Computed values

TASK predicts that a near-interface hydrogen interstitial in a-Al2O3/ML-WSe2 (0.4 Å inside 1L WSe2 from interface #2, 1 O neighbours at charge +1, 1 Al neighbours at charge -1) (remark: one site in one model; a metastable level in HSE06; its depth differs with its charge; the same calculation in HSE06 missed its lab check) has an Et − EV (0/-1, ML WSe2) of 0.34 eV. HISS gives a Se vacancy with added F close to the interface between amorphous HfO2 and the underlying monolayer WSe2 (1L-WSe2 side of interface 1, defect-interface separation 1.6 Å) (remark: one site in one model; includes a wider rearrangement of the stack; its depth differs with its charge; the same calculation in HSE06 missed its lab check) an Et − EV (-2/-3, ML WSe2) of 1.81 eV.